Calculated properties

Calculations on the etch reaction LaCl3(s) + CH3OH(g) → LaCl2(OCH3)(g) + HCl(g) of crystalline LaCl3 in P63/m with r2SCAN+rVV10 yield an overall reaction energy per atom removed of 3.92 eV.

With LAK on r2SCAN geometries, we obtain for a Ga atom (bonded to 4 O; 3.36 Å from the defect) at interstitial H (charge -1; as H on metal; nearest metals Zn at 1.7 Å, Ga at 1.7 Å, Ga at 3.2 Å, Ga at 3.3 Å and Ga at 3.4 Å) in amorphous gallium-zinc oxide (2:1 Ga:Zn) (remark: such values missed their lab check; a learned potential made the glass; usually not the lowest form at this charge; includes a lasting rearrangement of the glass) a C_Q (e²qQ/h) of ⁷¹Ga of 23.8 MHz.

With r2SCAN on HSE06 geometries, we obtain for a pair made of a hydrogen interstitial and indium-site boron in InP (charge 0, spin 1/2, about C3v symmetry, nucleus: In with 4 P at 2.55 to 2.56 Å, 6.29 Å from the atom with the most spin, mean of 3 alike) (remark: this charge is never the stable one) a Voronoi spin population of the atom of 0.006 electrons.

With r2SCAN + transition-state theory, we obtain for interstitial H in amorphous In-Ga-Sn oxide (In:Ga:Sn = 4:1:1) (155-atom sample no. 3) (remark: a learned potential made the glass; the activation energy is too high, to judge by measurements on In-Ga-Zn oxides; the highest saddle's energy is only estimated) an activation energy for defect diffusion (charge +1, 100–400 °C) of 1.24 eV and a log10 of the frequency factor D0 for diffusion in cm²/s, charge +1, 100–400 °C of -2.0.

Calculations on zirconium-site iridium in monoclinic ZrO2 (charge 0, spin 1/2, about C1 symmetry, nucleus: O with 1 Ir at 1.94 Å and 2 Zr at 2.07 to 2.19 Å, 1.94 Å from the atom with the most spin) with DFT-HSE06 yield a smallest-magnitude principal value of the ¹⁷O hyperfine tensor of 4.43 MHz, a ¹⁷O HFC principal value Aii (second largest in magnitude) of 7.97 MHz, a largest-magnitude principal value of the ¹⁷O hyperfine tensor of -39.9 MHz and a core contribution to the ¹⁷O Fermi contact term of 10.8 MHz.

Calculations on the band of the antisymmetric Si-O stretch of O bonded to two Si (one mode per cell) at the reacting site after the step O-H* + SiH3(NiPr2) → O-SiH3* + HNiPr2 on OH-terminated amorphous SiO2 (4.1 OH nm⁻²) (in-plane cell area of 1.5 nm²) with rev-vdW-DF2 (remark: one small patch, and a learned potential made the glass; the product may have lower forms) yield an average bond length for the stretching mode of 1.635 angstrom.

Calculations on SiHI2OH + H2O → SiI2(OH)2 + H2 (gas-phase protonolysis) with ωB97M-V//ωB97X-D3(BJ) yield an Eckart-barrier tunneling enhancement factor at the highest saddle point at 100 °C of 4.7, an Eckart-barrier tunneling enhancement factor at the highest saddle point at 200 °C of 2.3, an Eckart-barrier tunneling enhancement factor at the highest saddle point at 300 °C of 1.7 and an Eckart-barrier tunneling enhancement factor at the highest saddle point at 400 °C of 1.5.

With DFT-r2SCAN, we obtain for the hexagonal BeO (10-10) surface in P6_3mc, #186 (wurtzite phase, slab thickness 18.7 Å, geometry optimized with (1×1) periodicity, cleavage between atomic layers separated by 1.56 Å, mixed Be/O termination on each side) (remark: on a k-mesh that may miss the band edges) a computed band gap Eg of the slab (surface states included) of 6.68 eV.

With rev-vdW-DF2, we obtain for the H penetration TS at RuAl(110) (Al/Ru-terminated) (the weakest-bound atom of a 10.5 H atoms/nm² adlayer (8 per cell), others kept on the surface, between its most stable site within 2.15 Å below the surface and that 2.15–4.3 Å deep) a maximum displacement d_max of any host atom in response to all H in the supercell of 0.25 angstrom and a total strain energy of the substrate in the simulation cell, arising from all its H atoms of 0.54 eV.

Calculations on In on N's site in ZrN in Fm-3m with optB86b-vdW on r2SCAN geometries (remark: not checked against measurements) yield an E_sol(In) vs. bulk In and N2 of 10.28 eV.

Calculations on diffusion of the pair of substitutional Zn and a vacancy on Al sites along the Σ5 (310)[001] symmetric tilt grain boundary in L12 Al3Sc with DFT-PBEsol (remark: not checked against measurements) yield an energy of the defect at the boundary minus that of the same defect in bulk Al3Sc of -1.32 eV.

With PBEsol + non-self-consistent spin-orbit coupling on rescaled r2SCAN geometries, we obtain for a freestanding 2.48-nm-thick (010)-oriented thin film of orthorhombic ZrSi2 in Cmcm, #63 (16-atomic-layer slab, both surfaces Si-terminated, unrelaxed spacing of 2.14 Å to the subsurface Zr layer, T = 300 K, transport along [001]) (remark: not checked against measurements) a ballistic conductance per unit width at E − EF = -0.2 eV of 15.5 G₀/nm, a ballistic conductance per unit width at E − EF = -0.1 eV of 15.2 G₀/nm, a ballistic conductance per unit width at E − EF = +0.1 eV of 12.5 G₀/nm and a ballistic conductance per unit width at E − EF = +0.2 eV of 11.9 G₀/nm.

With DFT-HSE06, we obtain for a pair made of hafnium-site yttrium and hafnium-site lanthanum in tetragonal HfSiO4 in I4_1/amd, #141 (charge 0, spin 1, about C1 symmetry, nucleus: La with 8 O at 2.29 to 2.48 Å, part of the defect, 4.84 Å from the atom with the most spin) (remark: the defect's images may have set the spin's place; the isotropic part lacks core polarization) an isotropic HFCC for lanthanum-139 of 22.1 MHz and an anisotropic ¹³⁹La hyperfine coupling constant b (A∥ = a + 2b) of 16.4 MHz.

With r2SCAN on HSE06 geometries, we obtain for a pair made of hafnium-site tin and oxygen-site fluorine in monoclinic HfO2 (charge 0, spin 1/2, on the O site with 3 Hf at a mean 2.08 Å, about C1 symmetry, nucleus: Hf with 7 O at 2.01 to 2.29 Å, 3.84 Å from the atom with the most spin) (remark: this charge is never the stable one; the isotropic part lacks core polarization) an A_iso(¹⁷⁷Hf) of 6.67 MHz and a ¹⁷⁷Hf dipolar HFC A_dip (A∥ = A_iso + 2A_dip) of 0.50 MHz.

Calculations on a Mn adatom on Nb(110) with r2SCAN+rVV10 yield an adatom–Nb bond length (shortest) at the most stable site of 2.67 angstrom, a height above the topmost atom of the clean surface at the most stable adsorption site of 2.03 angstrom, a QTAIM (Bader) charge at the minimum-energy site of -0.04 e and an abs(ms) of the adatom from Hirshfeld partitioning, lowest-energy adsorption site of 4.29 μB.

With DFT-r2SCAN, we obtain for a Zn atom (bonded to 4 O; 3.28 Å from the defect) at an O vacancy holding one H (charge -1; as H on metal; the missing O was bonded to 4 Zn; nearest metals Zn at 1.8 Å, Zn at 1.9 Å, Zn at 2.1 Å, Zn at 2.1 Å and Ga at 3.5 Å) in a-InGaZnO (In:Ga:Zn = 5:1:6) (remark: not checked against measurements; a learned potential made the glass; it may ionize in a larger cell; metals trap two of the electrons, and in HSE06 such forms are almost never as stable as charge +1; without the cell's charged background, about 0.2 eV higher per unit of positive charge; with the core hole its sign may differ) a ΔEB(Zn 1s, initial state) with respect to the pristine-film Zn average of -0.04 eV and an initial-state ΔBE(Zn 1s) vs. the same atom without the defect of -0.23 eV.

With rev-vdW-DF2, we obtain for the band of the symmetric Pt-C stretch of CH3 bonded to Pt (one mode per cell) at the reacting site after the step Pt(MeCp)Me3 → C9H15Pt* + H* (Pt(MeCp)Me3 dissociates at a C-H bond of the ring's methyl) on bare (0001)-oriented Ru (in-plane cell area of 1.0 nm²) (remark: the product may have lower forms) an average bond length for the stretching mode of 2.050 angstrom.

Calculations on H3PO4-mediated Cd–Se bond scission in the CdSe model cluster Cd(OH)(H2O)2-SeH in water (3 additional explicit water molecules, 1 M etchant, alternative to the lowest pathway found, incoming group binds to the metal first) with ωB97M-V/SMD//B3LYP-D4 (remark: this method missed its lab check; the metal has fewer neighbors than in many solids, so may react far more easily than its film; the metal may hold too few waters; ωB97M-V's barriers on metals are below measured ones) yield a Gibbs free energy of activation ΔG‡ at 25 °C for the greatest climb from the reactants or any previously reached minimum of 45.7 kJ/mol.

With rev-vdW-DF2, we obtain for HCOOH* → HCOO* + H* on Mo(321) precovered with 5.4 I/nm² (in-plane cell area 1.11 nm²) (remark: this method missed its lab check on clean surfaces' barriers; the layer rearranges into a higher form than its reference, and a lower one may exist) a forward activation barrier from the adsorbed reactant of 0.31 eV and a reverse reaction barrier with respect to separately adsorbed products of 1.55 eV.

With DFT-r2SCAN, we obtain for an O atom (bonded to 3 Ga; to 1 In and 3 Ga without the defect; 2.49 Å from the defect) at an O vacancy (charge +2; the missing O was bonded to 3 Ga; nearest metals Ga at 2.2 Å, Ga at 2.6 Å, Ga at 2.6 Å, Ga at 3.1 Å and Ga at 3.2 Å) in amorphous indium-gallium oxide (1:2 In:Ga) (remark: such values missed their lab check; a learned potential made the glass; includes a lasting rearrangement of the glass) a ¹⁷O quadrupolar coupling constant C_Q of 4.47 MHz and an electric field gradient asymmetry parameter of 0.74.

Calculations on a single Ge impurity in OSG (SiCOH) with a CH3/Si ratio of 1 (0 charge state, average over supercells) with HSE06 on r2SCAN geometries (remark: not checked against measurements; the glass is a bond-switching model; a lower path may be missing) yield an effective migration barrier over 10 Å, measured from the lowest site of 2.90 eV.

With r2SCAN+rVV10, we obtain for an unsupported 12-cation-layer slab model of the (10-10) surface of α-Al2O3 (corundum, R-3c) ((a, b, c) = (4.8, 4.8, 13.0) Å for indexing, 2:1 F-for-O exchange on both faces, 2 O replaced per face per 62 Å² cell) (remark: not checked against measurements) an in-plane surface stress τ in the direction of the 4.75 Å cell vector (positive in tension) of -0.02 N/m, a surface stress component perpendicular to the 4.75 Å axis (positive in tension) of 1.02 N/m and an absolute shear surface stress along the 4.75 Å lattice vector of 0.52 N/m.

Calculations on a Ru atom (bonded to 4 O) of intact adsorbed RuO4 on chlorinated rutile TiO2(110), with 2.6 terminal Cl and 2.6 bridging Cl per nm² (θ = 0.87 nm⁻²) with PBEsol ΔSCF on r2SCAN+rVV10 geometries (remark: its lab check passed, but had no case like this; its calibration, in a metal, may not carry over; less sure, as electrons probably drifted into a level that the hole pulls down; functionals disagree widely; less sure for a transition metal in a compound) yield a Ru 3d5/2 BE (vs. E_vac of the adsorbate-free surface, one-point calibration to experiment) of 292.58 eV.

Calculations on Si–Si oxidation by ClO⁻(aq) in silicon modeled as the SiF3-SiH3 cluster (3 additional explicit water molecules, 1 M etchant, stepwise oxidation) with B3LYP-D4/C-PCM (remark: this method missed its lab check; only the oxidant's O transfer was searched, and its Cl transfer may be much faster) yield a ΔG at 25 °C from the lower to the upper of the two points defining the ωB97M-V barrier of 58.1 kJ/mol.

Calculations on P42/nmc Hf0.5Zr0.5O2 with 3.12% of the anion sites occupied by N and 3.12% by F (σ = 0, single SQS configuration, Hf16Zr16O60N2F2) with r2SCAN+rVV10 (remark: not checked against measurements; the tetragonal cell is distorted, and is tetragonal only on average) yield a B_VRH of 187 GPa and a Hill-averaged shear modulus of 69 GPa.

With DFT-r2SCAN, we obtain for a Ga atom (with a share of the trapped electrons; neighbours O at 1.83, 1.98 and 2.03 Å; nearest metal In at 2.71 Å; 1.55 Å from the defect) at an O vacancy (charge 0; the missing O was bonded to 1 In and 2 Ga; nearest metals In at 1.2 Å, Ga at 1.6 Å, Ga at 3.2 Å, Ga at 3.3 Å and Ga at 3.4 Å) in a-InGaZnO (In:Ga:Zn = 1:4:1) (remark: such values missed their lab check; a learned potential made the glass; includes a lasting rearrangement of the glass) a C_Q (e²qQ/h) of ⁷¹Ga of -28.1 MHz and an electric field gradient asymmetry parameter of 0.65.

Calculations on cleavage fracture on a (111) plane decorated with Zn_Ir substitutional defects in cubic Ir in Fm-3m, #225 (zinc sheet concentration 3.91/nm², equivalent to 1 in every 4 primitive planar cells, neutral supercell, split at an interlayer distance of 2.22 Å) with r2SCAN+rVV10 on r2SCAN geometries (remark: not checked against measurements) yield a change in rigid work of separation per Zn atom relative to the pure crystal of -0.24 eV, a critical stress σc for rigid cleavage, estimated at the r²SCAN peak-stress opening of 42.6 GPa and a relative change in cohesive strength vs. the pure crystal (estimated at the r2SCAN peak-stress separation) of -5.6 %.

With DFT-r2SCAN, we obtain for Ru_i diffusion in cubic C in Fd-3m, #227 (path: the lowest for long-range travel, charge 0) (remark: a change of spin could lower the barrier; a rival form or path lies close; this method missed its lab check) an energy barrier to migration with the cell volume changed hydrostatically by -1.5% of 4.276 eV, an energy barrier to migration with the cell volume changed hydrostatically by +1.5% of 4.194 eV, a migration energy at -2% biaxial strain in the (001) plane for the most favorable orientation of 4.688 eV, a migration energy at +2% biaxial strain in the (001) plane for the most favorable orientation of 3.887 eV, an Em under [110] uniaxial stress at -1% strain (most favourable orientation) of 4.284 eV and an Em under [110] uniaxial stress at +1% strain (most favourable orientation) of 4.159 eV.

With r2SCAN on HSE06 geometries, we obtain for tin-site mercury in rutile SnO2 in P4_2/mnm, #136 (charge +1, spin 1/2, about C2h symmetry, nucleus: Sn with 6 O at 2.03 to 2.09 Å, 2.03 Å from the atom with the most spin, mean of 2 alike) a Voronoi spin population of the atom of -0.002 electrons.

Calculations on a Ga atom (bonded to 4 O; 3.75 Å from the defect) (the lower in shift of 2 such) at an O vacancy holding one H (charge -1; as H on metal; the missing O was bonded to 2 In and 1 Ga; nearest metals In at 2.0 Å, In at 2.1 Å, Ga at 2.1 Å, Zn at 2.7 Å and Zn at 3.2 Å) in a-InGaZnO (In:Ga:Zn = 2:1:1) with DFT-r2SCAN (remark: not checked against measurements; a learned potential made the glass; it may ionize in a larger cell; metals trap two of the electrons, and in HSE06 such forms are almost never as stable as charge +1; without the cell's charged background, about 0.2 eV higher per unit of positive charge; with the core hole its sign may differ) yield a ΔEB(Ga 1s, initial state) with respect to the pristine-film Ga average of 0.00 eV and an initial-state ΔBE(Ga 1s) vs. the same atom without the defect of -0.23 eV.

Calculations on an N atom (bonded to 3 Ga at 1.86 to 1.88 Å; 0.0 Å from the defect's centre; 1.0 Å into the Al0.25Ga0.75N from the interface at the N face (000-1) of Al0.25Ga0.75N) at an N dangling bond (backed by three Ga) (charge -1; 1.0 Å into the Al0.25Ga0.75N from the interface at the N face (000-1) of Al0.25Ga0.75N) in a stack of Al2O3/Al0.25Ga0.75N(0001) stack with DFT-HSE06 (remark: one small model of the interface; the glass has partly ordered) yield a ground-state IAO charge of N of -0.91 e.

With r2SCAN ΔSCF, we obtain for the O atom (of those within 4 Å) whose 1s level changes most at an O vacancy holding one H (charge +1) in amorphous In-Ga-Zn oxide (In:Ga:Zn = 1:3:2) (remark: not checked against measurements; a learned potential made the glass; without the cell's charged background, about 0.2 eV higher per unit of positive charge; some sites include a lasting rearrangement of the glass) a mean O 1s core-level binding-energy shift over 24 sites (relative to the O mean in the defect-free film) of 0.32 eV, a lowest O 1s core-level shift among 24 sites, relative to the mean O 1s binding energy of the defect-free film of -0.88 eV, a ΔBE(O 1s) relative to the O mean in the defect-free film (max of 24 sites) of 1.13 eV, an O 1s core-level binding energy shift relative to the O average in the defect-free film, averaged over the 6 sites bonded to 2 Ga and 1 Zn of 0.13 eV and an O 1s core-level binding energy shift relative to the O average in the defect-free film, averaged over the 3 sites bonded to 1 In and 2 Ga of 0.45 eV.